| Formula | Symmetry | Case | Theory | Remark | Average Fermi velocity [10⁵ m/s] |
|---|---|---|---|---|---|
| CuZn2Si | Pmm2 | using the CuZn2Al cell parameters | LDA (VWN) | doubtful | 8.608 |
| Ga3Al | Pm-3m | - | DFT (LDA) | doubtful | 11.70 |